When the (10$\bar{1}$4) surface of rhombohedral yttrium hafnium nitride (YHfN$_{2}$) [R$\bar{3}$m, rhombohedral] is calculated with r2SCAN, the r2SCAN molecular adsorption energy of NH$_{3}$ is -0.78 eV.

When monoclinic silver indium zirconium fluoride (AgInZrF$_{8}$) [C2/c, monoclinic] is calculated with HSE06, the E$_{f}$ is -2.9 eV/atom.

When the (0001) surface of hexagonal molybdenum nitride (Mo$_{13}$N$_{24}$) [P$\bar{6}$m2, hexagonal] is calculated with r²SCAN+rVV10, the surface energy γ is 1.4 J/m².

When tetragonal tantalum germanide (Ta$_{5}$Ge$_{3}$) [I4/mcm, tetragonal] is calculated with r2SCAN, the bulk modulus is 215 GPa.

We ran r2SCAN on the (120) surface of ZnAl2SiN4 [Pmn21] and found that its surface energy γ is 2.3 J/m².

We ran r2SCAN on the (001) surface of tetragonal LaCo$_{2}$Al$_{9}$ intermetallic [I4$_{1}$/amd, tetragonal] (without spin polarization) and found that its surface energy γ is 1.2 J/m².

When rhombohedral strontium bismuth telluride (Sr$_{5}$Bi$_{2}$Te$_{2}$) [R3, rhombohedral] is calculated with r²SCAN+rVV10, the volume is 37 Å^3/atom.

When hexagonal Sc$_{3}$TaC$_{2}$NBr [P6$_{3}$mc, hexagonal] is calculated with r2SCAN, the magnetization M is 0.0 Bohr magnetons per atom.